Q: What does HSE06 on r2SCAN geometries give for an O atom (bonded to 3 In and 1 Zn; 2.66 Å from the defect) at an O vacancy (charge +2; the missing O was bonded to 3 In and 1 Ga; nearest metals Ga at 2.2 Å, In at 2.3 Å, In at 2.4 Å, In at 2.5 Å and Zn at 3.2 Å) in amorphous multicomponent oxide with In, Ga and Zn cations in a mole ratio of 3:1:2 (remark: such values missed their lab check; a learned potential made the glass)?
A: The quadrupole coupling C_Q of ¹⁷O is -1.85 MHz.

Task: estimate the LAK on r2SCAN geometries result for an O atom (bonded to 2 In and 2 Zn at 2.01 to 2.23 Å) (the lower in coupling of 2 such) in amorphous In-Ga-Zn oxide (In:Ga:Zn = 2:1:3) (defect-free, quenched sample 2) (remark: such values missed their lab check; a learned potential made the glass).
Answer: quadrupole coupling C_Q of ¹⁷O 2.63 MHz

Q: What does HSE06 on r2SCAN geometries give for an O atom (bonded to 1 Ga and 3 Zn; 3.25 Å from the defect) at interstitial H (charge -1; as a hydroxyl; nearest metals Zn at 2.5 Å, Ga at 2.7 Å, Zn at 2.7 Å, In at 2.8 Å and Zn at 2.8 Å) in amorphous InGaZnO4 (remark: such values missed their lab check; a learned potential made the glass; metals trap two of the electrons, and in HSE06 such forms are almost never as stable as charge +1; includes a lasting rearrangement of the glass)?
A: The quadrupole coupling C_Q of ¹⁷O is 3.54 MHz.

Q: What does r2SCAN with semicore states give for an O atom (bonded to 3 In and 2 Zn at 2.10 to 2.30 Å) in amorphous In-Zn oxide (In:Zn = 1:2) (defect-free, quenched sample 2) (remark: such values missed their lab check; a learned potential made the glass)?
A: The quadrupole coupling C_Q of ¹⁷O is -1.93 MHz.

Task: estimate the LAK on r2SCAN geometries result for an O atom (bonded to 3 In and 1 Zn at 2.03 to 2.26 Å) in amorphous multicomponent oxide with In, Ga and Zn cations in a mole ratio of 1:3:2 (quenched, defect-free, sample ID 2) (remark: such values missed their lab check; a learned potential made the glass).
Answer: quadrupole coupling C_Q of ¹⁷O -1.75 MHz

Task: estimate the DFT-r2SCAN result for an O atom (bonded to 2 In and 1 Zn; 3.00 Å from the defect) at an O vacancy (charge +2; the missing O was bonded to 1 In and 3 Zn; nearest metals In at 2.0 Å, Zn at 2.4 Å, Zn at 2.4 Å, Zn at 2.5 Å and Zn at 3.1 Å) in amorphous multicomponent oxide with In, Ga and Zn cations in a mole ratio of 1:1:4 (remark: such values missed their lab check; a learned potential made the glass).
Answer: quadrupole coupling C_Q of ¹⁷O 6.15 MHz and field-gradient asymmetry η 0.59

Task: estimate the DFT-r2SCAN result for an O atom (bonded to 4 In; 3.66 Å from the defect) at an O vacancy holding one H (charge +1; as H on metal; the missing O was bonded to 3 In; nearest metals In at 2.3 Å, In at 2.7 Å, In at 2.8 Å, In at 2.8 Å and In at 3.6 Å) in amorphous In$_2$O$_3$ (a-In$_2$O$_3$) (remark: such values missed their lab check; a learned potential made the glass).
Answer: quadrupole coupling C_Q of ¹⁷O 1.48 MHz and field-gradient asymmetry η 0.45

Q: What does DFT-r2SCAN give for an O atom (bonded to 1 In and 3 Zn; 3.47 Å from the defect) at an O vacancy (charge 0; the missing O was bonded to 1 In and 3 Zn; nearest metals Zn at 1.7 Å, Zn at 1.8 Å, In at 2.0 Å, Zn at 2.4 Å and In at 3.3 Å) in a-InZnO (In:Zn = 1:3) (remark: such values missed their lab check; a learned potential made the glass)?
A: The quadrupole coupling C_Q of ¹⁷O is -1.56 MHz and the field-gradient asymmetry η is 0.22.

Q: What does DFT-r2SCAN give for an O atom (bonded to 3 In and 1 Zn; 2.77 Å from the defect) at an O vacancy holding two H (charge 0; as two H on metals; the missing O was bonded to 3 In and 1 Zn; nearest metals In at 2.1 Å, In at 2.2 Å, Zn at 2.3 Å, In at 3.1 Å and In at 3.2 Å) in amorphous multicomponent oxide with In, Ga and Zn cations in a mole ratio of 10:1:1 (remark: such values missed their lab check; a learned potential made the glass)?
A: The quadrupole coupling C_Q of ¹⁷O is 3.81 MHz and the field-gradient asymmetry η is 0.71.

Task: estimate the DFT-r2SCAN result for an O atom (bonded to 2 Ga and 1 Zn at 1.84 to 2.05 Å) in amorphous multicomponent oxide with In, Ga and Zn cations in a mole ratio of 1:2:1 (quenched, defect-free, sample ID 4) (remark: such values missed their lab check; a learned potential made the glass).
Answer: quadrupole coupling C_Q of ¹⁷O 5.09 MHz and field-gradient asymmetry η 0.67

Q: What does HSE06 on r2SCAN geometries give for an O atom (bonded to 3 Ga; 3.48 Å from the defect) at interstitial H (charge +1; as a hydroxyl; nearest metals Ga at 2.5 Å, Ga at 2.6 Å, Ga at 2.9 Å, Ga at 3.0 Å and Ga at 3.3 Å) in amorphous Ga$_2$O$_3$ (a-Ga$_2$O$_3$) (remark: such values missed their lab check; a learned potential made the glass)?
A: The quadrupole coupling C_Q of ¹⁷O is 6.64 MHz.

Task: estimate the HSE06 on r2SCAN geometries result for an O atom (bonded to 2 In and 1 Ga; 3.85 Å from the defect) at interstitial H (charge -1; as a hydroxyl; nearest metals Ga at 2.3 Å, In at 2.6 Å, Ga at 2.7 Å, In at 3.0 Å and Ga at 3.5 Å) in a-InGaO (In:Ga = 2:1) (remark: such values missed their lab check; a learned potential made the glass; it may ionize in a larger cell; metals trap two of the electrons, and in HSE06 such forms are almost never as stable as charge +1; includes a lasting rearrangement of the glass).
Answer: quadrupole coupling C_Q of ¹⁷O 5.72 MHz

Task: estimate the LAK on r2SCAN geometries result for an O atom (bonded to 1 In and 2 Ga; 2.90 Å from the defect) at an O vacancy (charge 0; the missing O was bonded to 1 In and 2 Ga; nearest metals Ga at 1.5 Å, Ga at 1.6 Å, In at 2.3 Å, In at 3.5 Å and Ga at 3.6 Å) in amorphous In-Ga oxide (In:Ga = 1:1) (remark: such values missed their lab check; a learned potential made the glass; includes a lasting rearrangement of the glass).
Answer: quadrupole coupling C_Q of ¹⁷O 4.45 MHz

Q: What does HSE06 on r2SCAN geometries give for an O atom (bonded to 1 In and 2 Ga at 1.93 to 2.13 Å) in amorphous In-Ga oxide (In:Ga = 3:1) (defect-free, quenched sample 1) (remark: such values missed their lab check; a learned potential made the glass)?
A: The quadrupole coupling C_Q of ¹⁷O is 5.55 MHz.

Task: estimate the HSE06 on r2SCAN geometries result for an O atom (bonded to 1 Ga and 3 Zn; 2.94 Å from the defect) at an O vacancy holding one H (charge -1; as H on metal; the missing O was bonded to 1 Ga and 2 Zn; nearest metals Ga at 1.5 Å, Zn at 1.7 Å, Zn at 1.8 Å, Zn at 2.7 Å and Ga at 3.3 Å) in amorphous multicomponent oxide with In, Ga and Zn cations in a mole ratio of 1:3:6 (remark: such values missed their lab check; a learned potential made the glass; metals trap two of the electrons, and in HSE06 such forms are almost never as stable as charge +1).
Answer: quadrupole coupling C_Q of ¹⁷O -2.34 MHz

Q: What does HSE06 on r2SCAN geometries give for an O atom (neighbours Zn at 1.94 Å (which has 3 O), Zn at 1.96 Å (4 O), Zn at 2.11 Å (4 O), Zn at 2.26 Å (4 O); 2.72 Å from the defect) at an O vacancy (charge 0; the missing O was bonded to 1 In, 1 Ga and 2 Zn; nearest metals Ga at 1.7 Å, Zn at 1.7 Å, In at 1.8 Å, Zn at 2.3 Å and In at 3.4 Å) in amorphous multicomponent oxide with In, Ga and Zn cations in a mole ratio of 1:1:2 (remark: such values missed their lab check; a learned potential made the glass)?
A: The quadrupole coupling C_Q of ¹⁷O is 1.92 MHz and the field-gradient asymmetry η is 0.76.